## Ag3PO4 in P-43n
r2SCAN+D4 results
formation energy: -1.2 eV per atom
lab value: formation enthalpy = -990 kJ/mol (cubic, 298 K)

## AgIO3 in Pca21
GGA-PBEsol results
formation energy: -0.3 eV per atom
lab value: formation enthalpy = -40.9 kcal/mol, or -0.355 eV/atom (298 K)

## half-Heusler CoZrSb
r2SCAN0 results
formation energy: -0.6 eV per atom

## AlB2-type YB2 in P6/mmm, hexagonal
r²SCAN results
formation energy: -0.6 eV per atom

## orthorhombic VCuLiO4
HSE results
formation energy: -1.9 eV per atom

## rock-salt ThC in Fm-3m
PET-OMATPES (a learned potential that was trained on r2SCAN), at its own relaxed structure and not DFT's results
formation energy: -0.4 eV per atom
lab value: formation enthalpy = -0.6418 eV/atom (single crystal, 298 K)

## 2H-ZnS
RPBE results
formation energy: -0.8 eV per atom
lab value: ZnS (phase not stated): formation enthalpy = -205.6 kJ/mol (298 K)

## Ba4Ag3Ge20 in Pm-3n
rev-vdW-DF2 results
formation energy: -0.3 eV per atom